{"compound": "Cl substituting for Co at the Σ3 (112)[1-10] symmetric tilt grain boundary in fluorite CoSi2", "system": "substituting for Co 1.1 Å from the boundary plane, one solute atom per 1.04 nm²", "method": "r²SCAN", "remark": "not checked against measurements", "energy of the segregated solute minus that of the solute on a substitutional site in bulk CoSi2 [eV]": -0.53}